Simulation summary

Task: estimate the a model fitted to full electron-phonon transport (PBEsol, on bands fitted to HSE06's, with spin-orbit coupling) result for chalcopyrite ZnGeP2 (space group I-42d).
Answer: n-type PF_max (averaged over directions, model fitted to full electron-phonon matrix elements) 33 μW/(cm K²)

Task: estimate the r2SCAN with spin-orbit coupling result for BiPtSe (space group P2_13, cubic).
Answer: r2SCAN mean spin splitting at E_F 60 meV

Task: estimate the Boltzmann equation in the hybrid HSE06 result for TaBO4 (space group I41/amd) (temperature: 300).
Answer: average lattice thermal conductivity at 300 K from the Boltzmann transport equation (HSE06) 48.49 W m-1 K-1, LTC in the most thermally resistive direction at 300 K from the phonon Boltzmann equation at the HSE06 level 44.78 W m-1 K-1, HSE06 Boltzmann-transport lattice thermal conductivity anisotropy (highest/lowest direction) at 300 K 1.25, HSE06 mean relative line width of the phonon modes at 300 K from the Peierls-Boltzmann equation 0.61 % and fractional contribution of the wave-like channel to κ_ph at T = 300 K (BTE, HSE06 force constants) 0.93 %

Task: estimate the HSE06 result for LiMgAlMo3O12 (space group R-3).
Answer: E_f -2.3 eV per atom

Q: What does r2SCAN+rVV10 give for Hg2O5Te (space group Pna2_1, orthorhombic)?
A: The modulus of elasticity in shear is 38 GPa and the elastic modulus is 101 GPa.

Task: estimate the r2SCAN+rVV10 result for IrSb2 (space group P2_1/c, monoclinic).
Answer: volume per atom 22 Å³ per atom

Task: estimate the the Bethe-Salpeter equation (on r2SCAN's bands) result for bixbyite In2O3.
Answer: BSE binding energy of the lowest singlet exciton 0.169 eV and energy spacing from the lowest singlet exciton (S_1) to the first nondark one 169 meV

Task: estimate the r2SCAN result for the (311) surface of zinc-blende BP (remark: may be polar).
Answer: surface energy σ 2.2 J m⁻²

Task: estimate the DD-r2SCANH with spin-orbit coupling result for HfO5Y2 (space group Cmcm, orthorhombic).
Answer: DD-r²SCANH E_g(min. direct) − E_g(fundamental) 0.12 eV

Q: What does r2SCAN+rVV10 give for PSe3Te (space group P2_1/m, monoclinic)?
A: The bulk modulus is 23 GPa.

Q: What does r2SCAN give for the (111) surface of Ru3Ta (space group Pm-3m, cubic)?
A: The surface energy σ is 2.5 J m⁻².

Task: estimate the PBEsol result for the (10-13) surface of Bi2La3Se (space group P-3m1, trigonal).
Answer: electron work function 3.2 eV

Q: What does phonons at Γ and the response to a field (r2SCAN+rVV10) give for Ga4SnSb2Te (space group I-4) (temperature: 600, bands: hse06, carriers: electrons, doping: 19)?
A: The AMSET input static dielectric constant ε_0 is 17.6 and the effective energy of the polar optical phonons is 22 meV.

Task: estimate the r2SCAN result for the (100) surface of Ca2Ge2Pb (space group P4/mbm, tetragonal).
Answer: electron work function 3.0 eV

Q: What does r2SCAN give for BaPtSi (space group P2_13, cubic)?
A: The current spin polarization (I_maj − I_min)/(I_maj + I_min) is 0.00 %, the smallest principal plasma frequency is 2.49 eV, the largest principal plasma frequency is 2.49 eV, the electron mean free path–resistivity product λρ_0 is 42.6 10⁻¹⁶ Ω m², the ρ × λ (best axis) is 42.6 10⁻¹⁶ Ω m² and the ρλ figure of merit along the least favorable axis is 42.6 10⁻¹⁶ Ω m².

Task: estimate the an optimally tuned hybrid (PBE-based) result for HfPtSn (space group F-43m, cubic).
Answer: short-range HFX fraction α_SR (tuned) 15.6 % and spread of the Wannier function used for tuning 5.58 Å²

Q: What does r2SCAN give for the (001) surface of Ag2HgS4Si (space group I-42m, tetragonal)?
A: The valence band maximum below the vacuum level is 5.2 eV.

Q: What does r2SCAN give for AuNb3Zn (space group P2_13, cubic)?
A: The ρ_calc is 10.62 g/cc, the decomposition energy (negative if stable) is 50 meV atom⁻¹, the cohesive energy is 4.94 eV per atom and the N(E_F) is 0.73 per eV per atom.

Task: estimate the r2SCAN result for HfIr2Mg (space group Fm-3m, cubic).
Answer: ρ_calc 15.31 g/cc, decomposition energy (negative if stable) -88 meV atom⁻¹, cohesive energy 6.51 eV per atom and N(E_F) 0.05 per eV per atom

Q: What does r2SCAN give for cubic Laves phase LaNi2?
A: The r2SCAN plasma frequency is 3.68 eV, the r2SCAN resistivity of a square wire of width 8 nm at 300 K is 41.9 μΩ·cm, the electron-phonon resistivity at 77 K in the Ziman approximation is 6.69 μΩ·cm, the Drude relaxation time at 300 K (r2SCAN) is 11.2 fs, the phonon-limited (1/ρ)(dρ/dT) at T = 300 K from r2SCAN is 0.345 % per K and the maximum-to-minimum directional resistivity ratio from the r²SCAN functional is 1.00.

Task: estimate the DD-r2SCANH with spin-orbit coupling result for Ba3O7Ti2 (space group Fmm2, orthorhombic).
Answer: DD-r²SCANH E_g(min. direct) − E_g(fundamental) 0.12 eV

Q: What does r2SCAN+rVV10 give for BeCdP4Sn2 (space group I-4, tetragonal)?
A: The r2SCAN-BTE phonon thermal conductivity at 300 K, maximised over all directions is 19.30 W m-1 K-1.

Q: What does anisotropic Eliashberg theory in r2SCAN give for Ti3Ga2N (space group P4132)?
A: The T_c (anisotropic Eliashberg, r2SCAN) is 0.5 K.

Task: estimate the r2SCAN+rVV10 result for SnTe4Y2 (space group C2/m, monoclinic).
Answer: net magnetic moment μ 0.0 μB/atom

Q: What does r2SCAN, from the Fermi surface give for Y5CuPb3 (space group P63/mcm)?
A: The average plasma frequency ω_p is 2.14 eV.

Task: estimate the r2SCAN+rVV10 result for Mo4Ta3W2 (space group I4/mmm, tetragonal).
Answer: volume per atom 16 Å³ per atom

Q: What does r2SCAN give for L12 Tl3Yb?
A: The ρ_calc is 12.06 g/cc, the decomposition energy (negative if stable) is -17 meV atom⁻¹ and the cohesive energy is 2.36 eV per atom.

Task: estimate the the Boltzmann equation for a metal (on r2SCAN's electron-phonon coupling, with PBEsol's spin-orbit correction) result for η-Hf3N2 (spin-orbit: if heavy).
Answer: resistivity due to phonon scattering at 300 K, calculated with the r2SCAN functional and any correction for spin-orbit interaction 30.32 μΩ·cm, ρ_ph(300 K) along the best-conducting direction (r2SCAN, SOC-corrected where applicable) 21.52 μΩ·cm, maximum-to-minimum directional resistivity ratio from r2SCAN with any spin-orbit coupling correction 1.77, electron λ_mfp (300 K, r2SCAN, any SOC correction applied) 7.2 nm, Drude relaxation time at 300 K (r2SCAN, with any spin-orbit correction) 13.3 fs and 300 K resistivity of 8-nm-wide square nanowires from r2SCAN, corrected for spin-orbit interaction where applicable 39.0 μΩ·cm

Q: What does r2SCAN+U+rVV10 give for Br6Li2Mo (space group R-3, rhombohedral)?
A: The calculated band gap is 0.5 eV.

Task: estimate the r2SCAN, with independent particles result for Bi5Se8 (space group F-43m, cubic).
Answer: Im(ñ) of the film at 193 nm 1.77 and refractive index n of the film at 193 nm 0.88

Q: What does r2SCAN+rVV10 give for As2TeS2 (space group R-3m)?
A: The E_f is 0.0 eV per atom.

Q: What does r2SCAN+rVV10 give for the (001) surface of HfZr2N4 (space group Cmcm)?
A: The valence band maximum below the vacuum level is 5.6 eV.